First-principles data

compound	symmetry	functional	static k value
NaIn2Cl3	Immm	DFT (PBEsol)	25
KBrI2	P6_3/mmc	r2SCAN+D3(BJ)	7